Calculated properties

We ran DFT (r2SCAN) on the F-H pair (F off-centre on a vacant Ru site and interstitial H) in Ru (P63/mmc) (96-site supercell, 3.98 Å apart, sharing 1 host neighbour, F beside 3 Ru, H beside 6 Ru) and found that its minimum H-Ru distance is 1.85 Å.